First-principles data

Compound	Symmetry	Method	Result
rhombohedral La8P3Te3S	R-3m, #166	r²SCAN+rVV10	mean Bader charge on lanthanum atoms 1.45 e; mean Bader charge on phosphorus atoms -1.94 e; mean Bader charge on tellurium atoms -1.40 e; mean Bader charge on sulfur atoms -1.54 e
C7H6BrNO	P212121	r²SCAN+rVV10	mean Bader charge on carbon atoms 0.08 e; mean Bader charge on hydrogen atoms 0.17 e; mean Bader charge on oxygen atoms -0.79 e; mean Bader charge on nitrogen atoms -0.68 e; mean Bader charge on bromine atoms -0.10 e